ilmenite-type calcium stannate, strained +1.5% in shear between [0001] and [1-100] by LMBJ => mean electron effective mass 0.54 m_e
C$_{24}$H$_{14}$N$_{2}$O$_{2}$S$_{2}$ [No. 14] by rVV10 (remark: doubtful) => mean electron effective mass 3.40 m_e
barium titanium selenide [No. 140] by r2SCAN meta-GGA => density 5.452 g/cm³, mean distance to the nearest neighbour 2.697 Å, lattice constant a 6.998 Å, lattice constant c 10.50 Å, mean distance from the Ti site to its 6 nearest neighbours 2.560 Å
Al$_{2}$Cu$_{3}$Nb [No. 194] by r2SCAN meta-GGA => density of states within about 0.4 eV of the Fermi level 0.361 states/eV per atom